DFT results

r2SCAN+rVV10 gives amorphous B44C56 (density 2.501 g/cm³) (remark: a learned potential made the glass; this method failed its lab check; its conductivities tend to be low) a harmonic (Allen-Feldman) thermal conductivity at 100 K of 0.463 W m⁻¹ K⁻¹, a harmonic (Allen-Feldman) thermal conductivity at 150 K of 0.859 W m⁻¹ K⁻¹, a harmonic (Allen-Feldman) thermal conductivity at 200 K of 1.25 W m⁻¹ K⁻¹, a harmonic (Allen-Feldman) thermal conductivity at 250 K of 1.58 W m⁻¹ K⁻¹, a harmonic (Allen-Feldman) thermal conductivity at 400 K of 2.25 W m⁻¹ K⁻¹ and a harmonic (Allen-Feldman) thermal conductivity at 500 K of 2.49 W m⁻¹ K⁻¹.
r2SCAN+rVV10 predicts that amorphous Al0.8Ca0.2O1.298N0.068 (remark: a learned potential made the glass; this method failed its lab check; its conductivities tend to be low) has an Allen–Feldman thermal conductivity κAF at 300 K of 1.26 W m⁻¹ K⁻¹ and a Dth at 300 K of 0.543 mm²/s.